{"formula": "Ni5Cr", "sg": "Cmmm", "xc": "optB86b-vdW", "magnetization M [μB/atom]": 0.24}
{"formula": "FeTiBa2O6", "sg": "Fm-3m", "xc": "HSE06", "magnetization M [μB/atom]": 0.40}
{"formula": "MnMgC2O6", "sg": "R-3", "xc": "LDA+U", "magnetization M [μB/atom]": 0.50}
{"formula": "PbFe", "sg": "Cmmm", "xc": "HISS", "magnetization M [μB/atom]": 1.48}
{"formula": "RuLu2LiO6", "sg": "P2_1/c", "xc": "r2SCAN", "magnetization M [μB/atom]": 0.30}
{"formula": "PbCuCs2F6", "sg": "Fm-3m", "xc": "TM", "magnetization M [μB/atom]": 0.10}
{"formula": "FeCo4Sc5", "sg": "P4/mmm", "xc": "LDA", "magnetization M [μB/atom]": 0.16}
{"formula": "Gd3GaO", "sg": "P-4m2", "case": "on the lattice of Gd3AlO", "xc": "r2SCAN", "magnetization M [μB/atom]": 0.00}
{"formula": "PdFe3P", "sg": "Pm-3m", "xc": "SCAN", "magnetization M [μB/atom]": 1.70}
{"formula": "IrBaF6", "sg": "R-3m", "case": "-1.5% biaxial strain in the (11-20) plane", "xc": "v2-sregTM", "magnetization M [μB/atom]": 0.12}
{"formula": "Au5Co", "sg": "Cmmm", "xc": "r2SCAN+rVV10", "remark": "not the ground state", "magnetization M [μB/atom]": 0.33}
{"formula": "ZnNi4Yb", "sg": "F-43m", "case": "on the lattice of YbNi4Au", "xc": "PBEsol", "remark": "doubtful", "magnetization M [μB/atom]": 0.09}
{"formula": "Cu10PtCo", "sg": "C2/m", "case": "at 3 GPa", "xc": "r2SCAN", "magnetization M [μB/atom]": 0.15}
{"formula": "Cu5W", "sg": "R32", "xc": "LAK", "magnetization M [μB/atom]": 0.23}
{"formula": "InGeCrF6", "sg": "P3", "case": "-1.5% uniaxial strain along [11-20]", "xc": "r2SCAN+rVV10", "remark": "doubtful", "magnetization M [μB/atom]": 0.33}
{"formula": "AlTiRu", "sg": "I4mm", "case": "+6.75% shear strain between [110] and [001]", "xc": "PBEsol", "magnetization M [μB/atom]": 0.00}